Computed values

## trigonal YSc4GaN6 (P3m1)
HSE06 hybrid DFT results
formation energy: -1.67 eV per atom

## monoclinic YSc5SiSe3S2 (Cm)
optB88-vdW results
remark: doubtful: it includes the strain energy of another functional's geometry
formation energy: -1.81 eV per atom

## monoclinic Ag2AlGaTe4 (Pc)
AM05 results
remark: doubtful: it includes the strain energy of another functional's geometry
formation energy: -0.23 eV per atom

## monoclinic MoCo2IrSi5 (Cm)
r2SCAN meta-GGA results
formation energy: -0.40 eV per atom

## MoRh (Amm2)
r2SCAN meta-GGA results
formation energy: -0.10 eV per atom

## tetragonal SnGe3Pb6 (I-4m2)
MS1 results
formation energy: 0.21 eV per atom

## Cd4MgS3Te2 (Cm)
r2SCAN meta-GGA results
formation energy: -0.80 eV per atom

## tetragonal LaNi2N4 (I41/a)
r2SCAN meta-GGA results
formation energy: 0.24 eV per atom

## trigonal MoCoGaC (P-3m1)
DFT-LDA results
remark: doubtful: it includes the strain energy of another functional's geometry
formation energy: -0.16 eV per atom

## rhombohedral LiTaSe3 (R3c)
DFT (PBEsol) results
formation energy: -0.77 eV per atom

## Au2Ag6As (Immm)
HSE06 hybrid DFT results
formation energy: 0.00 eV per atom

## hexagonal CdSnSSe (P63mc)
vdW-DF-cx results
remark: doubtful: it includes the strain energy of another functional's geometry
formation energy: -0.33 eV per atom